Ti5VC5 in C2/m, no. 12 | r2SCAN | bulk modulus: 236 GPa
ZB indium(III) phosphide, copper interstitial | the study of a defect (r2SCAN, against HSE06's band edges) | defect formation energy at mid-gap under the most favorable growth conditions: 0.96 eV | energy to form the interstitial from its elemental reservoir at a mid-gap Fermi level: 0.96 eV
Ca2PuRu2 in I4/mmm, no. 139 | r2SCAN | mean atomic volume: 23.6 Å3/atom
AgAlP2S6 in C2, no. 5 | derived from HSE06, and from the study of self-trapping (r2SCAN+rVV10, with the carrier's self-interaction removed), with any spin-orbit correction | calculated Eg (incl. any SOC shift) − STH level depth: 2.51 eV
Bi4Te3Se3 in R3m, no. 160, calcium interstitial | a hydrogen-like model (on r2SCAN+rVV10's band mass) (remark: a hydrogen-like estimate) | donor energy level below the bottom of the conduction band: 0.00 eV | energy separation between the deepest defect level and the nearest band edge: 0.00 eV
Ba2Pt4Ge5 in Cmcm, no. 63 | r2SCAN | rigidity modulus: 37 GPa | Young's modulus: 99 GPa
Ti5CN4 in R-3m, (10-110) surface | r2SCAN | E_ads(H) from r2SCAN: 0.16 eV | ΔE_OH* (r2SCAN): -1.039 eV | E_ads(H) − E_ads(OH) (r²SCAN): 1.20 eV
γ′-trinickel aluminide in Pm-3m, no. 221 | r2SCAN | bulk modulus: 203 GPa [expt.: bulk modulus 174 GPa]